Computed values

Compound	Space group	Functional	Result
Pt3Cs2Se4	Fmmm, orthorhombic	r2SCAN+rVV10 shifted to the HSE06 gap	calculated energy difference ΔE (absorption onset minus band gap) 0.15 eV; direct-transition absorption onset at α = 10 × 10⁴ cm⁻¹ 2.74 eV; direct-transition absorption coefficient α(589 nm) 0.00 per μm; limiting efficiency of a 0.5-micrometre-thick solar cell based on the direct absorption spectrum 14.5 %
V2Li5N5	C2/m, monoclinic	DFT (r2SCAN)	E above hull 45 meV per atom; energy of cohesion 4.39 eV atom⁻¹; volumetric mass density 2.92 g/cc
Ag2RbCs3F9	P-3m1, trigonal	DFT (r2SCAN)	energy separation to the next valence band of the same spin 0.28 eV
Ti2MnS6	P-3m1, trigonal	r2SCAN+rVV10	valence-band hole effective mass within the ab plane 0.49 m_e; hole eff. mass (c direction) 0.45 m_e
TiGdO3	Pnma, orthorhombic	r2SCAN+U	effective valence band density of states (300 K) 7.4e+20 cm⁻³; energy separation to the next valence band of the same spin 0.00 eV
LuVO3	Pnma	r2SCAN+U	DOS effective mass m_d* of the conduction band 5.2 m_e; effective density of states in the conduction band at 300 K 2.9e+20 cm⁻³; separation between the lowest conduction band and the next one of the same spin 0.00 eV; separation between E_c↑ and E_c↓ 0.98 eV; m_h* 7.4 m_e; m*_DOS,h 9.0 m_e
Ir4YSr	F-43m, cubic	DFT (r2SCAN)	compression modulus 186 GPa
La4Ni3O10	Cmce	r2SCAN+U	mean imaginary dielectric constant ε₂ due to interband transitions at wavelengths of 800 to 2500 nm 4.7